gas-phase dissociative electron attachment e⁻ + SiH2(OMe)2 → SiH(OMe)2⁻ + H
functional: ωB97M-V//ωB97X-D3(BJ)
remark: not checked against measurements
0 K thermochemical limit for the reaction: 2.68 eV

methylated amorphous SiO2 with 2.8 Si-CH3/nm² and 1.4 OH/nm² (model of SiOCH), TiCl4 adsorbed, simulation cell cross-section 1.45 nm²
functional: transition-state theory on ωB97M-V//r²SCAN+rVV10
remark: not checked against measurements; one patch of a glass that a learned potential made; the slab may have a lower form
Arrhenius parameter E_a of molecular desorption at 250 °C: 0.51 eV
decadic logarithm of the molecular desorption rate constant in s⁻¹ at 150 °C: 10.7
decadic logarithm of the molecular desorption rate constant in s⁻¹ at 250 °C: 11.9
decadic logarithm of the molecular desorption rate constant in s⁻¹ at 350 °C: 12.7

HfZrO4 (Pc), Ti on Hf's site, polar orthorhombic phase, Hf and Zr in alternate (001) planes, charge -2, spin 1, about C1 symmetry, nucleus: Ti with 7 O at 2.15 to 2.41 Å, part of the defect and with the most spin
functional: HSE06
remark: transition-metal guests' couplings missed their lab check; the orbital term is left out, and may be large
⁴⁷Ti anisotropic hyperfine coupling b (A∥ = a + 2b): -1.89 MHz

anatase TiO2 (I41/amd), As on Ti's site, with the pure elements as reservoirs
functional: rev-vdW-DF2 with HSE06 band edges
remark: not checked against measurements
defect formation energy at mid-gap: 5.50 eV
q minimizing the formation energy E_f(q) at E_F = E_g/2 above the VBM: 1 e

gaseous Ga(OAc)2, name: bis(acetato)gallium
functional: PBE0-D3(BJ)//ωB97X-D3(BJ)
remark: not checked against measurements
vertical ionisation energy (VIE): 8.03 eV
IE_ad: 6.43 eV
VEA: 1.17 eV
adiabatic electron affinity (rearranged anion): 2.25 eV
VDE of the anion after isomerisation: 3.67 eV

Cl substituting for Si at the Σ3 (112)[1-10] symmetric tilt grain boundary in fluorite CoSi2, one solute atom per 1.04 nm²
functional: PBEsol
remark: not checked against measurements; the fracture surfaces are metastable
Rice-Wang embrittlement energy per solute atom, signed negative for embrittlers and positive for cohesion enhancers, solute at its lowest-energy site on either fracture surface: -3.14 eV

elementary step *HF → *F + *H on the Si-terminated (110) surface of Mo3Si
functional: rev-vdW-DF2
remark: this method missed its lab check
forward activation barrier from the adsorbed reactant: 0.36 eV
E_a,app (from the gas-phase reactant): 0.12 eV

hafnia (HfO2) (Pca21), diffusion of interstitial Zr, path: the lowest for long-range travel along one line, charge +4
functional: PBEsol
remark: depends on the cell's size; not checked against measurements
migration energy barrier: 2.64 eV